Calculated properties

Compound & Symmetry & Functional & Remark & Energy of mixing from Ru5Si and Ru5Ge in the Cmmm structure [meV/atom] \\
\hline
ordered Ru$_{5}$Si$_{0.5}$Ge$_{0.5}$ & No. 12 & HSEsol & doubtful: the cell and its end members may not have kept one structure & 1.842 \\